* ordered NbAs₀.₅P₀.₅ (C2): PBEsol bulk modulus 190 GPa
* Na₂Li₂ZrO₄ (C2/m), neutral Li interstitial (Liᵢ), 27-site supercell: WC net spin moment of the cell 0.927 μB, largest spin moment on one atom 0.040 μB
* Sr₂Bi₃(001) slab (Pnna), film thickness 13.1 Å: r2SCAN (remark: doubtful: the cells may differ in a second way, such as a distortion that only some of them made, so their differences needn't come from the stated change) surface energy 0.62 J/m²
* ScZr2Au6 (C2/m), neutral Zr-on-Au antisite (next to 5 Au, 1 Sc and 4 Zr), 27-atom cell: r2SCAN density of states within about 0.4 eV of the Fermi level 0.526 states/eV per atom